compound	system	method	remark	base-10 logarithm of the zero-point-corrected forward rate in s⁻¹ at 125 °C	base-10 logarithm of the zero-point-corrected forward rate in s⁻¹ at 400 °C
DB_N (back bonds to two Si) near the Si(110)/SiO₂ interface (nitrided SiO₂)	0.3 Å into the amorphous SiO2 from interface 2, total charge +1, reaction: N-H + H in a bond of the channel → bare N + H2	HSE06 + transition-state theory with a kT/h prefactor	one path at one site in one model; a route with other bond changes is lower; not checked against measurements	-15.4	-3.6
Si dangling bond, Si_3 backbonds, near the SiO₂/Si₀.₇₅Ge₀.₂₅(001) interface with Si₀.₇₅Ge₀.₂₅ pseudomorphic to Si	0.8 Å into the Si0.75Ge0.25 from interface 2, total charge 0, reaction: Si-H → bare Si + H in a nearby bond	r2SCAN + transition-state theory with a kT/h prefactor	one path at one site in one model; the same calculation in HSE06 missed its lab check	-15.8	-3.9